Q: What does PBEsol give for BaAgCl6 [C2/m]?
A: The average Cl-site bond length (first coordination sphere) is 2.445 angstrom.

Q: What does r²SCAN+rVV10 give for WInOCl₄ [No. 12]?
A: The average Cl-site bond length (first coordination sphere) is 2.363 angstrom.